First-principles data

[r2SCAN] ZnBe3O4(102) surface (space group No. 121): E_surf = 1.23 J m-2
[r2SCAN, of the electrons alone, at long wavelengths] Hf3GeO8 (space group No. 215): optical birefringence = 0.000, index of refraction (n) = 2.142
[HSE06] BiIn3S6 (space group No. 12): calculated bandgap = 1.81 eV
[HSE06] LuYCl6 (space group No. 148): calculated bandgap = 6.06 eV
[derived from HSE06, and from the study of self-trapping (r2SCAN, with the carrier's self-interaction removed), with any spin-orbit correction] BiMgO3 (space group No. 146): calculated Eg (incl. any SOC shift) − STH level depth = 0.94 eV
[HSE06 with spin-orbit coupling] BiO2 (space group No. 33): HSE06 lowest direct band gap minus fundamental band gap, both including spin–orbit coupling = 0.04 eV
[r2SCAN] NiPt3Zn4 (space group No. 139), interstitial H atom: single-atom hydrogen binding energy in the host = -0.47 eV, relaxation volume of one H interstitial = 3.8 Å^3, H-induced change in net cell magnetic moment (one atom added) = 0.00 μB
[HSE06] β-K2SO4-type Ba2SiO4: calculated smallest direct gap = 6.42 eV
[r2SCAN+rVV10] Cs3K(TeO3)2 (space group P-3): me* = 1.75 m_0
[PBEsol] Ti3Sn2N2 (space group No. 166): crystallographic density Dx = 6.85 g/cc, E_compound − E_competing phases = 92 meV per atom, DOS(EF) = 0.70 per eV per atom
[GW (G0W0 from r2SCAN)] MgAl28O42 (space group No. 143): calculated bandgap = 3.34 eV
[PBEsol] Zr4SnC3 (space group No. 194): enthalpy of formation = -0.93 eV atom⁻¹
[r2SCAN] HfSiAs (space group No. 129): modulus of rigidity = 87 GPa, Young's modulus E = 213 GPa
[r2SCAN] Mg12C15H16I8Br16 (space group P1): net magnetization = 0.00 μ_B/atom
[PBEsol] PaCu2Si2 (space group No. 139), compare: elements: V0 (PBEsol) = 15.30 A^3/atom, PBEsol formation energy = -0.486 eV atom⁻¹, maximum atomic moment m_max at the PBEsol level = 0.00 μB
[HSE06] Ti(SO4)(OH)2 (space group No. 2): calculated bandgap = 4.71 eV
[r2SCAN+rVV10] LiHg10MoSe4S8 (space group P1): bulk elastic modulus = 46 GPa
[r2SCAN] SrMgPt (space group No. 129), elements: metals: minimum swap energy ΔE_swap over pairs of unlike atoms = 1.74 eV
[r2SCAN+D4] La3GeTe2 (space group No. 164): modulus of rigidity = 32 GPa, Young's modulus E = 81 GPa
[HSE06] AgVF6 (space group No. 206): calculated smallest direct gap = 2.44 eV
[r2SCAN+rVV10] Sr3Cd2As2Se2 (space group No. 166): bulk elastic modulus = 51 GPa
[r2SCAN] PbHfS3 (space group Pnma): enthalpy of formation = -1.36 eV atom⁻¹
[r2SCAN+rVV10] Sr3PbSe4 (space group No. 221): mean atomic volume = 30.0 A^3/atom
[r2SCAN] NaCaSb (space group No. 216): bulk elastic modulus = 30 GPa